Computed values

substrate-free ZrO2 film 6 cation layers thick, cut parallel to the (001) plane of the non-polar Pbcn crystal, indices for (a, b, c) = (5.0, 5.6, 5.2) Å, 2 H2O(ads) per 28 Å² on each side
functional: LDA on r²SCAN+rVV10 geometries
remark: the same calculation in r2SCAN+rVV10 missed its lab check; the Pbcn crystal isn't quite a minimum; it may have no barrier to the lower form; rough, as the bare film leaves this phase; only metastable
E_ads per H2O on the clean slab (negative if exothermic): -1.841 eV

unsupported 8-cation-layer (101) slab cleaved from ferroelectric o-HfO2 (Pca21), ε_biaxial = -1.5%, 1 OH⁻(ads) on P+ and 1 H⁺(ads) on P− per cell of area 35 Å², polar axis ∥ [001]
functional: LDA on r²SCAN+rVV10 geometries
remark: not checked against measurements; rough, as the bare film leaves this phase
E(products) − E(reactants) per pair of charges put on the faces when the bare slab takes up H2O: -4.162 eV

unsupported 8-cation-layer (101) slab cleaved from ferroelectric o-Hf0.5Zr0.5O2 (Pca21), P ∥ c, alternating Hf/Zr planes, 4 H2O(ads)/37 Å² on each face
functional: PBEsol on r²SCAN+rVV10 geometries
remark: the same calculation in r2SCAN+rVV10 missed its lab check; includes the effect of the field from its faces' net charge; it may have no barrier to the lower form; only metastable
E_ads per H2O on the clean slab (negative if exothermic): -1.299 eV